With PET-OMat-S (machine-learned potential), we obtain for HoInSe2 [R-3m] a bulk modulus of 38 GPa.
Calculations on In2CuAgS4 [I-42m] with PET-MAD-S 1.6 (machine-learned potential) yield a formation energy of -0.6 eV/atom.
With HSE06, we obtain for VPO5 (oxovanadium(V) phosphate) [C2/c] a formation energy of -2.3 eV/atom. In the lab, VPO5 (phase not stated) shows a formation enthalpy of -1658.5 kJ/mol (298 K).
Calculations on PdNi3GeSi3 [R3] with HSE06 yield a density of states within about 0.2 eV of the Fermi level of 0.223 states/eV per atom.
With MACE-MPA-0 (machine-learned potential), we obtain for Pt2HfY [P4/mmm] a lowest optical phonon at the zone centre (negative if imaginary) of 57.16 cm⁻¹.
Calculations on GeSc2HfO6 [P-6m2] with r2SCAN+rVV10 yield a density of states within about 0.2 eV of the Fermi level of 0.174 states/eV per atom.
Calculations on PtSeO4 [Cmcm] with HSE06 yield a mean electron effective mass of 0.46 m_e.
Calculations on KNaPH [P3m1] (-1.5% uniaxial strain along [11-20]) with PET-OMat-S (machine-learned potential) yield a volume of 24 Å³/atom.